Simulation summary

When strontium thioaluminate (SrAl2S4) (I422, #97) is calculated with LDA, the average volume per atom is 22 Å3/atom.
When B4SbAsP2 (Pm, #6) is calculated with r²SCAN, the electron band mass is 0.31 m0.
We ran GGA-PBEsol on fluorite-type palladium dihydride and found that its density ρ is 8.397 g/cm3, its mean nearest-neighbour distance is 1.910 Å, its lattice constant a is 4.410 Å and its average nearest-neighbor distance at the 3-coordinate H site is 1.910 Å.
We ran r²SCAN on Ba5Ga5Sn (P-6m2, #187) (-2.4% biaxial strain parallel to (0001)) and found that its (0001) out-of-plane strain is 1.895 %.
When BaSn2Te3 (P-3m1, #164) is calculated with HSE, the average volume per atom is 36 Å3/atom.
When Fe2CrCSn (P4/mmm, #123) (+2% biaxial strain parallel to (001)) is calculated with GGA-PBEsol, the lattice constant a is 3.911 Å, the c-axis lattice parameter is 3.838 Å, the density ρ is 8.324 g/cm3, the mean nearest-neighbour distance is 2.098 Å, the minimum first-shell distance around Cr is 1.919 Å and the longest center-to-vertex distance in the Cr coordination polyhedron is 1.919 Å.
When Mg3Cd2ZnS6 (P3m1, #156) is calculated with GGA-PBEsol, the reciprocal of the direction-averaged inverse hole effective mass is 0.571 m0, the isotropic shear modulus μ (Hill approximation) is 19.00 GPa, the Young's modulus (Voigt–Reuss–Hill average) is 51.67 GPa, the stiffness matrix element C11 is 87.47 GPa and the stiffness matrix element C12 is 50.68 GPa.
We ran mTASK on B6As5Sb (Cm, #8) (remark: doubtful) and found that its electron band mass is 0.27 m0.
We ran r2SCAN+D3(BJ) on C24H14N2O2Te2 (P21/c) (remark: doubtful) and found that its reciprocal of the direction-averaged inverse hole effective mass is 3.827 m0.
We ran r²SCAN on YBiO4 (I41/amd, #141) (-0.8% biaxial strain parallel to (001)) and found that its average volume per atom is 15 Å3/atom.
We ran optPBE-vdW on CuAuInAlTe4 (I-4, #82) (-1.6% biaxial strain parallel to (110)) and found that its strain energy per atom is 3.972 meV/atom and its average of the two in-plane principal stresses (tension taken as positive) is -1.244 GPa.
When CaW2O6 (P-31m, #162) is calculated with GGA-PBEsol, the ΔH_f is -2.3 eV/atom.
When CdClI (P21/m, #11) (+2.4% axial strain in the [001] direction) is calculated with LDA (remark: doubtful: it relaxed to a cell whose proportions differ from the given one's by over 8%), the strain energy per atom is 2.178 meV/atom and the tension-positive uniaxial stress is 1.073 GPa.
We ran r²SCAN on GaB4As3PSb (P1, #1) (12 GPa) and found that its reciprocal of the direction-averaged inverse hole effective mass is 0.225 m0.
We ran GGA-PBEsol on Ca2GeF8 (C2/m, #12) (with the lattice vectors of Sr2GeF8) and found that its calculated minimum direct band gap is 5.120 eV.
When Ta2TiMo5 (I4/mmm) is calculated with GGA-PBEsol, the average volume per atom is 16 Å3/atom.